First-principles data

## amorphous SiBCN with 8 at.% H (Si28B24N54C8H10 model), reaction Si-C + HF → Si-F + H-C of one molecule with one Si-C bond, at one Si–C bond (1.82 Å) chosen for its low-lying transition state, where the attacked Si has 3 N and 1 C neighbors and the leaving C has 1 B and 2 Si, at 106° and 133° to the bond
r2SCAN on r2SCAN+rVV10 geometries results
remark: the same calculation in r2SCAN+rVV10 missed its lab check on reaction energies; the glass is a bond-switching model; other bonds change too; this glass's gap and easiest reactions may be those of defects; the attacked bond doesn't fully break; counted from a lower form of the glass
ΔE_rxn (vs. free molecule + empty glass, negative = favourable): -1.41 eV

## formation of CH3CH2CH2CH* and an adsorbed hydrogen atom from CH3CH2CH2CH2* on silicon-terminated C49-type TiSi2(021) (Miller indices for a < c < b)
rev-vdW-DF2 results
remark: not checked against measurements
reaction energy E_rxn, non-interacting separate adsorbates: 0.47 eV

## dissociation of adsorbed Al(N(CH3)3) into Al* and N(CH3)3* on W(110)
RPBE//rev-vdW-DF2 results
remark: this method puts whole depositions too far uphill
reaction energy E_rxn, non-interacting separate adsorbates: 0.80 eV

## reaction cod* + O* → cyclo[CH2CH2CHCHCH2CHCHCH]* + OH* on Cu(111), cod: 1,5-cyclooctadiene
r2SCAN+rVV10//rev-vdW-DF2 results
remark: not checked against measurements
reaction energy E_rxn, non-interacting separate adsorbates: -0.30 eV

## non-crystalline SiO2 with 4.1 surface OH groups per square nanometer, reaction O-H* + HfCp(NMe2)3 → O-Hf(C5H5)(NMe2)2* + HNMe2 (HfCp(NMe2)3 = (cyclopentadienyl)tris(dimethylamido)hafnium) at a full inhibitor layer of 1,2,4-triazole (bound by triazole + OH* → C2H2N3* + H2O; 3.4 per nm²), less one molecule per cell,, slab cell with a surface area of 1.45 nm²
r2SCAN+rVV10 results
remark: not checked against measurements; one patch of a glass that a learned potential made; the slab has a lower form
reaction energy before product desorption, relative to the separated reactants: -1.71 eV
reaction energy between isolated reactants and isolated products: -0.84 eV

## the reaction Al(C2H5)* → Al* + C2H5* on Al/Sc-terminated Al3Sc(111) precovered with 13.8 Al per nm², 1.16 nm² cell
optB88-vdW//rev-vdW-DF2 results
remark: this method puts whole depositions too far uphill
reaction energy E_rxn, non-interacting separate adsorbates: 0.32 eV

## loss of F from Al(N(CH3)2)2F* to form Al(N(CH3)2)2* + F* on the IrAl(110) facet with a mixed aluminum–iridium top layer
r2SCAN+rVV10//rev-vdW-DF2 results
remark: this method puts whole depositions too far uphill
reaction energy E_rxn, non-interacting separate adsorbates: 0.93 eV

## the reaction SiHCl* → SiCl* + H* on Mo(321)
optB88-vdW//rev-vdW-DF2 results
remark: not checked against measurements
reaction energy E_rxn, non-interacting separate adsorbates: -0.51 eV

## reaction SiH3F(a) → SiH2F(a) + H(a) on RhSi(011) in the MnP structure with Si termination (axes b < a < c)
r2SCAN+rVV10//rev-vdW-DF2 results
remark: not checked against measurements
reaction energy E_rxn, non-interacting separate adsorbates: -0.85 eV

## amorphous SiCN:H dielectric whose H atomic fraction is 39% (represented by Si36N22C28H54), reaction Si-C + HCl → Si-Cl + H-C of one molecule with one Si-C bond, 3 typical bonds, averaged
rev-vdW-DF2 on r2SCAN+rVV10 geometries results
remark: the same calculation in r2SCAN+rVV10 missed its lab check on reaction energies; the glass is a bond-switching model; many such bonds gave no path
ΔE_rxn (vs. free molecule + empty glass, negative = favourable): 0.39 eV

## elementary step CO2* + * → CO* + O* on Rh(111)
RPBE//rev-vdW-DF2 results
remark: not checked against measurements
reaction energy E_rxn, non-interacting separate adsorbates: -0.38 eV

## Nb(CH3)3* dissociation to Nb(CH3)2* + CH3* on NbSi2(10-12)-Si
r2SCAN+rVV10//rev-vdW-DF2 results
remark: this method puts whole depositions too far uphill; the surface itself rearranges; a bond is so stretched that an adsorbate may be little more than its pieces
reaction energy E_rxn, non-interacting separate adsorbates: -0.85 eV

## amorphous HfSiO4, reaction Hf-O + H2O → Hf-OH + H-O of one molecule with one Hf-O bond, mean over 3 typical bonds
r2SCAN+rVV10 results
remark: this method missed its lab check on reaction energies; a learned potential made the glass; the search is unsure in glasses with a metal; many such bonds gave no path; at some sites the attacked bond doesn't fully break
ΔE_rxn (vs. free molecule + empty glass, negative = favourable): -0.20 eV

## MoO2(HBr)(NH)_ads → MoO2(NH)_ads + HBr_ads on Mo2N(001) (β phase, Mo/N surface termination)
rev-vdW-DF2 results
remark: this method puts whole depositions too far uphill
reaction energy E_rxn, non-interacting separate adsorbates: -0.24 eV

## the reaction CHNH* → CH* + NH* on Si-terminated Mo5Si3(110)
RPBE//rev-vdW-DF2 results
remark: not checked against measurements
reaction energy E_rxn, non-interacting separate adsorbates: -0.79 eV

## clean Si(001)-2×1, reaction SnH4(g) → SnH3* + H* (dissociative adsorption) at neighbouring atoms of two dimers in one row (bare Ge and bare Ge), 2.36 nm² cell
r2SCAN+rVV10 results
remark: not checked against measurements; a state with two lone dangling bonds may have a lower, spin-polarized form
ΔE_rxn from the separated reactants to the product: -1.90 eV

## non-crystalline HfO2 with 6.7 surface OH groups per square nanometer, reaction O-[C3H9Si]* + Hf(NMe2)4 → O-Hf(NMe2)3* + [C3H9Si]NMe2 (Hf(NMe2)4 = tetrakis(dimethylamido)hafnium) at a full inhibitor layer of (diethylamino)trimethylsilane (bound by SiMe3(NEt2) + H* → SiC3H9* + C4H11N; 2.5 per nm²), less one molecule per cell,, slab cell with a surface area of 1.19 nm²
ωB97M-V//r2SCAN+rVV10 results
remark: not checked against measurements; one patch of a glass that a learned potential made; other bonds change too
reaction energy before product desorption, relative to the separated reactants: -1.55 eV
reaction energy between isolated reactants and isolated products: -0.52 eV

## the reaction CH3C(CH2)OH* → CH3C(CH)OH* + H* on Al/Rh-terminated RhAl(110)
rev-vdW-DF2 results
remark: not checked against measurements
reaction energy E_rxn, non-interacting separate adsorbates: -0.06 eV

## C2H5* → C2H4* + H* on Si-terminated TiSi(210) (b < c < a)
rev-vdW-DF2 results
remark: not checked against measurements
reaction energy E_rxn, non-interacting separate adsorbates: 0.29 eV

## conversion of surface-bound H2 to 2 H adatoms on the Ir(111) facet with an EtCp surface density of 1.2 per nm², lateral cell area: 1.61 nm²
optB88-vdW//rev-vdW-DF2 results
remark: not checked against measurements
reaction energy E_rxn, non-interacting separate adsorbates: -0.44 eV

## vitreous Al2SiO5, reaction Si-O + HF → Si-F + H-O of one molecule with one Si-O bond, at one 1.58 Å bond of the attacked SiO4 unit, selected for low transition-state energy, the leaving O bridging 1 Si and 1 Al at an angle of 142°
rev-vdW-DF2 on r2SCAN+rVV10 geometries results
remark: the same calculation in r2SCAN+rVV10 missed its lab check on reaction energies; a learned potential made the glass; other bonds change too; the search is unsure in glasses with a metal; the attacked bond doesn't fully break
ΔE_rxn (vs. free molecule + empty glass, negative = favourable): -0.33 eV

## clean Pt(111), reaction HfCp2Cl2 → Hf(C5H5)Cl2* + C5H5* (HfCp2Cl2 = dichlorobis(cyclopentadienyl)hafnium), slab cell with a surface area of 1.07 nm²
optB88-vdW//r2SCAN+rVV10 results
remark: not checked against measurements; its electronic state is in doubt
reaction energy before product desorption, relative to the separated reactants: -3.09 eV

## elementary step cyclo[CH(O)CHCHCHCH]* + O* -> cyclo[CCHCH(O)CHCH]* + OH* on the Ru(10-11) surface
optB88-vdW//rev-vdW-DF2 results
remark: not checked against measurements
reaction energy E_rxn, non-interacting separate adsorbates: 0.61 eV

## amorphous Si3N4 with 4.3 NH2 and 4.3 NH per nm², reaction N-H* + HfCp2Cl2 → N-Hf(C5H5)2Cl* + HCl (HfCp2Cl2 = dichlorobis(cyclopentadienyl)hafnium), 1.16 nm² cell
r2SCAN+rVV10 results
remark: not checked against measurements; its edge-sharing tetrahedra may be unusually reactive; one patch of a glass that a learned potential made; the adsorbed by-product has given its proton to another atom; the slab has a lower form
reaction energy before product desorption, relative to the separated reactants: -0.78 eV
gaseous product desorption energy: 1.32 eV

## I loss from SiF3I* to give SiF3* and I* on the Si-terminated (10-11) facet of hexagonal-phase MoSi2
RPBE//rev-vdW-DF2 results
remark: not checked against measurements; the surface itself rearranges
reaction energy E_rxn, non-interacting separate adsorbates: -0.64 eV

## hydroxylated monoclinic ZrO2(-111) with 4.5 bridging OH nm⁻², reaction O-H* + HfCpCl3 → O-Hf(C5H5)Cl2* + HCl (HfCpCl3 = trichloro(cyclopentadienyl)hafnium), slab cell with a surface area of 1.33 nm²
HSE06-D3(BJ)//r2SCAN+rVV10 results
remark: not checked against measurements
reaction energy between isolated reactants and isolated products: -1.86 eV

## cleavage of CH3C(O)CHCCH2* into CH3CO* and CH2CCH* on IrSi(011) terminated by Si (axis convention b < a < c)
r2SCAN+rVV10//rev-vdW-DF2 results
remark: not checked against measurements
reaction energy E_rxn, non-interacting separate adsorbates: -0.10 eV

## MoOCl4* + SiCl3* -> MoOCl3* + SiCl4* on Si-terminated Mo3Si (110)
r2SCAN+rVV10//rev-vdW-DF2 results
remark: this method puts whole depositions too far uphill
reaction energy E_rxn, non-interacting separate adsorbates: 0.60 eV

## unpassivated (100) surface of silicon with p(2×2)-ordered asymmetric dimers, etch step Br2(g) → 2 Br (each on 1 Si) (Br2 breaking its Br-Br bond), 1.18 nm² slab model
r2SCAN+rVV10 results
remark: not checked against measurements
reaction energy ΔEr (product relative to isolated reactants): -4.96 eV

## the reaction C2H5* → CH3CH* + H* on Si-terminated TaSi2(10-12)
rev-vdW-DF2 results
remark: not checked against measurements
reaction energy E_rxn, non-interacting separate adsorbates: 0.21 eV

## reaction AlI* + H* → Al* + HI* on Al-terminated γ-TiAl(110)
RPBE//rev-vdW-DF2 results
remark: this method puts whole depositions too far uphill
reaction energy E_rxn, non-interacting separate adsorbates: 2.42 eV

## breakup of surface-bound CH3N into surface-bound CH3 and N fragments on (10-11)-oriented, N-terminated epsilon-phase TaN
optB88-vdW//rev-vdW-DF2 results
remark: not checked against measurements
reaction energy E_rxn, non-interacting separate adsorbates: -0.31 eV